Compound	Space group	experiment	Method	Formation energy [eV/atom]
Ruddlesden-Popper ZrBa2O4	I4/mmm, no. 139	-	r2SCAN+rVV10	-3.45
RuTi8La7Sb8O48	C2, no. 5	-	r2SCANh	-2.72
chalcopyrite-type CuPN2	-	-	r2SCAN meta-GGA	-0.27
CoZrP	Pnma, no. 62	-	r2SCAN+rVV10	-1.17
MgPd5Te	P4/mmm	-	r2SCAN meta-GGA	-0.47
Ag3PTe4	Pmn2_1, no. 31	-	r2SCAN meta-GGA	-0.01
Rb6HgS4	P63mc	-	r2SCAN+rVV10	-1.16
Pd31La16B32C16Sb	I-42m, no. 121	-	r2SCAN meta-GGA	-0.56
delafossite CuPrO2	-	-	HSE06 hybrid DFT	-2.33
3R-NbSe2	R3m	-	r2SCAN+rVV10	-1.01
Hf3ScN	Pm-3m, no. 221	-	r2SCAN meta-GGA	-0.72
CoCu6O8	Fm-3m, no. 225	-	r2SCAN meta-GGA	-0.77
rhombohedral barium cyanamide	-	BaCN2 (phase not stated): formation enthalpy = -63.6 kcal/mol (298 K)	r2SCAN meta-GGA	-0.89
B19 PdTi	-	-	r2SCAN meta-GGA	-0.55
HoInO3	P63cm	-	r2SCAN meta-GGA	-2.89
YPtSb (yttrium platinum antimonide)	F-43m, no. 216	-	r2SCAN meta-GGA	-1.36